Computed values

| Formula | Symmetry | Method | Result |
|---|---|---|---|
| Ba3TaAs3O | Pnma | r²SCAN+rVV10 | ⟨q_Bader⟩(Ba) 1.41 e; ⟨q_Bader⟩(Ta) 1.75 e; ⟨q_Bader⟩(As) -1.55 e; ⟨q_Bader⟩(O) -1.30 e |
| YV2Fe10 | Immm | DFT (r2SCAN) | average Bader volume of Y 14.3 Å³; average Bader volume of V 11.8 Å³; average Bader volume of Fe 13.7 Å³ |